Si(001)-2×1 with all other surface sites capped by H, gain peak (mostly the Ge-H stretch of GeH bonded to Ge and Si) in the infrared difference spectrum (after less before, reacting groups only, field normal to the surface, 20 cm-1 line width) of the step GeH3* → GeH* + H2(g) (at the two atoms of one dimer (Ge-GeH3 and Ge-H)), 2.4 nm² cell
functional: r²SCAN+rVV10
remark: not checked against measurements; the product may have lower forms
ΔIIR gained per cell (equal-height single line): 14 km/mol

β-Si₃N₄(0001) with surface densities of 6.0 nm⁻² for NH₂ and 6.0 nm⁻² for NH, gain peak (mostly the antisymmetric N-H stretch of weakly hydrogen-bonded NH2 bonded to Hf and Si) in the infrared difference spectrum (after less before, reacting groups only, field normal to the surface, 20 cm-1 line width) of the step N-HfCl3* + N2H4 → N-HfCl2(NHNH2)* + HCl (earlier: HfCl4 binds at N-H and loses Cl as HCl), 1.5 nm² cell
functional: r²SCAN+rVV10
remark: not checked against measurements; the product may have lower forms
ΔIIR gained per cell (equal-height single line): 10 km/mol

α-cristobalite SiO2(101) with 4.9 single silanols per nm², gain peak (mostly the O-H stretch of OH bonded to Mg and Si) in the infrared difference spectrum (after less before, reacting groups only, field normal to the surface, 20 cm-1 line width) of the step O-SiMe3* + MgCp2 → O-Mg(C5H5)* + Si(C5H5)Me3 (earlier: SiMe3(NMe2) binds at O-H and loses NMe2 as HNMe2), 1.6 nm² cell
functional: r²SCAN+rVV10
remark: not checked against measurements; the product may have lower forms
ΔIIR gained per cell (equal-height single line): 32 km/mol